DFT results

- Pd3Cu (P63/mmc), (0001) surface, 6.7 Å film: LDA (remark: doubtful: it includes the strain energy of another functional's geometry) surface energy σ 1.81 J m⁻²
- FeV₃Nb₂ (P6₃/mmc), (10-10) surface, slab thickness = 8.6 Å: HSE06 (remark: doubtful: it includes the strain energy of another functional's geometry) surface energy σ 3.00 J m⁻²
- Ti8ZnSb2 (C2/m), (001) surface, 12.7 Å film: r2SCAN surface energy σ 1.50 J m⁻²
- TiPd2 (I4/mmm), (001) surface, 17.2 Å film: BEEF-vdW (remark: doubtful: it includes the strain energy of another functional's geometry) surface energy σ 1.52 J m⁻²
- NpOSe (P4/nmm), (100) surface, 5.7 Å film: r2SCAN (remark: doubtful: it includes the strain energy of another functional's geometry) surface energy σ 1.00 J m⁻²
- TaZr₄N₄ (I4/m), (001) surface, slab thickness = 6.9 Å: r²SCAN+SOC surface energy σ 1.71 J m⁻²
- Ga₂ZnBa₈ (C2/m), (110) surface, slab thickness = 16.4 Å: HSE06 (remark: doubtful: it includes the strain energy of another functional's geometry) surface energy σ 0.39 J m⁻²
- pyrite-type GeN₂, (110) surface, slab thickness = 5.0 Å: MS-B86bl surface energy σ 2.17 J m⁻²
- LiNbOsSn (F-43m), (110) surface, 13.4 Å film: r²SCAN+D3(BJ)-ATM+SOC (remark: doubtful: it includes the strain energy of another functional's geometry) surface energy σ 2.31 J m⁻²
- CuScSrTe₃ (P2₁/m), (010) surface, slab thickness = 6.3 Å: MS1 (remark: doubtful: it includes the strain energy of another functional's geometry) surface energy σ 0.60 J m⁻²
- tetragonal germanium phosphide, (110) surface, slab thickness = 7.5 Å: HISS (remark: doubtful: it includes the strain energy of another functional's geometry) surface energy σ 0.67 J m⁻²
- Zn₄MgSe₅ (I-4), (100) surface, slab thickness = 13.5 Å: PBEsol surface energy σ 0.77 J m⁻²
- cobalt monosilicide (P2₁/c), (010) surface, slab thickness = 8.7 Å: OFR2 (remark: doubtful: it includes the strain energy of another functional's geometry) surface energy σ 2.15 J m⁻²
- Pd2P (Fm-3m), (111) surface, 13.0 Å film: r²SCAN+D3(BJ)-ATM surface energy σ 1.05 J m⁻²
- CuNiPd (I4mm), (110) surface, slab thickness = 9.4 Å: PBEsol surface energy σ 2.06 J m⁻²
- In₃IrCa₃Ge₂ (P-62m), (10-10) surface, slab thickness = 12.6 Å: r²SCAN+SOC (remark: doubtful: it includes the strain energy of another functional's geometry) surface energy σ 0.94 J m⁻²
- SnRhSr (P4/nmm), (100) surface, slab thickness = 6.7 Å: PET-OMAD-S (machine-learned potential) surface energy σ 0.75 J m⁻²
- Ga₄CoCa (Pmma), (001) surface, slab thickness = 13.5 Å: SevenNet-l3i5 (machine-learned potential) surface energy σ 0.49 J m⁻²
- RuMnNbTi (F-43m), (110) surface, slab thickness = 4.3 Å: PBEsol+SOC (remark: doubtful: it includes the strain energy of another functional's geometry) surface energy σ 2.78 J m⁻²
- Ag₃AuBa₃ (C2/m), (001) surface, slab thickness = 15.9 Å: optB88-vdW (remark: doubtful: it includes the strain energy of another functional's geometry) surface energy σ 0.54 J m⁻²
- Sc₂Se (P6₃/mmc), (10-10) surface, slab thickness = 9.2 Å: SOGGA (remark: doubtful: it includes the strain energy of another functional's geometry) surface energy σ 1.27 J m⁻²
- Fe4Co3PtNi2 (Amm2), (010) surface, 7.2 Å film: PBEsol surface energy σ 2.73 J m⁻²
- Ti2Mo5 (R-3m), (0001) surface, 12.7 Å film: HSE06 (remark: doubtful: it includes the strain energy of another functional's geometry) surface energy σ 3.46 J m⁻²
- ZrHf₃C₄ (P4/mmm), (110) surface, slab thickness = 11.6 Å: HSE06 (remark: doubtful: it includes the strain energy of another functional's geometry) surface energy σ 1.83 J m⁻²
- calcium stannate (R-3), (10-11) surface, slab thickness = 4.5 Å: TM (remark: doubtful: it includes the strain energy of another functional's geometry) surface energy σ 1.06 J m⁻²
- PtPdSb₂ (P-3m1), (10-10) surface, slab thickness = 3.6 Å: r²SCAN+SOC (remark: doubtful: it includes the strain energy of another functional's geometry) surface energy σ 0.68 J m⁻²
- Nb₃TaC₂ (Pmn2₁), (100) surface, slab thickness = 9.2 Å: r2SCAN surface energy σ 3.33 J m⁻²
- IrAsTe (Pmn2₁), (100) surface, slab thickness = 17.7 Å: TM (remark: doubtful: it includes the strain energy of another functional's geometry) surface energy σ 1.55 J m⁻²
- Ca₂Sr₃Ba₄ (C2/m), (100) surface, slab thickness = 9.0 Å: PBEsol surface energy σ 0.47 J m⁻²
- B2 PtAl (Pm-3m), (110) surface, 4.3 Å film: vdW-DF-cx (remark: doubtful: it includes the strain energy of another functional's geometry) surface energy σ 1.50 J m⁻²
- Cu₂P (Fm-3m), (111) surface, slab thickness = 9.4 Å: PBEsol surface energy σ 0.88 J m⁻²
- Li4IrO4 (I4/m), (110) surface, 10.1 Å film: r²SCAN+D3(BJ)-ATM (remark: not the ground state) surface energy σ 0.82 J m⁻²